ZnReTa₂(210) surface [Fm3̄m, No. 225] by DFT (PBEsol) -> surface energy 2.4 J/m²
Co3Ru [P-6m2], (10-12) surface by r2SCAN meta-GGA -> surface energy 2.4 J/m²
Pb₃Pd₅(101̄) surface [P2/c, No. 13] by r2SCAN meta-GGA (remark: perhaps lowered by a distortion) -> surface energy 0.9 J/m²
Fe13Pt3 [Amm2], (013) surface by r2SCAN meta-GGA -> surface energy 2.3 J/m²
TaWSi4 [P4/mmm], (101) surface by r2SCAN meta-GGA -> surface energy 2.2 J/m²
Au₁₃AgCu₈Pd₂(103) surface [P4mm, No. 99] by r2SCAN meta-GGA -> surface energy 1.1 J/m²
Pd₄Lu₃(43̄1̄1) surface [R3̄, No. 148] by r²SCAN+rVV10 -> surface energy 1.6 J/m²
HgCd2SeS2 [Cmc21], (110) surface by r²SCAN+rVV10 -> surface energy 0.4 J/m²
Cd₂SrAs₆O₁₈(011̄2) surface [R3̄m, No. 166] by r²SCAN+rVV10 -> surface energy 1.0 J/m²
RhB(101̄1) surface [P6₃/mmc, No. 194] by r²SCAN+rVV10 -> surface energy 2.4 J/m²
BeGeN2 [I-42d], (111) surface by r2SCAN meta-GGA (remark: may be polar) -> surface energy 2.9 J/m²
Ba₃Ru₂O₁₂(001) surface [C2/m, No. 12] by r2SCAN meta-GGA -> surface energy 0.6 J/m²
NaSiSe₂(100) surface [P2/c, No. 13] by r2SCAN meta-GGA -> surface energy 0.2 J/m²
TiAl₆NiO₁₂(1̄11) surface [P1̄, No. 2] by r2SCAN meta-GGA -> surface energy 1.9 J/m²
BeGeSi29N40 [P1], (10-1) surface by r2SCAN meta-GGA (remark: may be polar) -> surface energy 2.5 J/m²
Ba2CaB2N4 [R-3m], (10-14) surface by r2SCAN meta-GGA (remark: may be polar) -> surface energy 0.9 J/m²